Calculations on Cs1 O6 Ta1 Te1 (P4_122, No. 91) (element: Cs) with r2SCAN, harmonic yield a root-mean-square displacement of Cs along one axis at 298 K by r2SCAN of 0.141 Å.